First-principles data

1. tetragonal La1 Si1 Zn1 in P4/nmm: PET-OMAD-S (machine-learned potential) c11 62.20 GPa, c12 63.49 GPa, c13 31.85 GPa, c33 52.28 GPa, c44 23.86 GPa